First-principles data

With DFT-r2SCAN, we obtain for monoclinic In5Ga2N7 (space group P21) a calculated least direct gap of 0.54 eV.